DFT-PBEsol gives the trigonal ZnBi2O6 (10-10) surface (P-31m, no. 162) (d_slab = 9.5 Å) an E_vac − E_CBM of 6.56 eV.
r²SCAN+D3(BJ) gives a 2D sheet of monoclinic Ca2CdI6 (C2/m, no. 12) (2-layer) an E_vac − E_CBM of 3.70 eV.
DFT-HSE06 gives the (010) surface of Cd2ZnTe3 (Cc) (13.5 Å film) an E_vac − E_CBM of 3.65 eV.
HSEsol gives the monoclinic In3GaPAs3 (010) surface (Cm, no. 8) (d_slab = 4.2 Å) an E_vac − E_CBM of 3.42 eV.